Calculated properties

When monoclinic Ca4Au4As3P (space group No. 8) is calculated with HSE06 (remark: doubtful: it includes the strain energy of another functional's geometry), the mixing energy relative to CaAuAs and CaAuP in the P63mc structure is 2.533 meV/atom.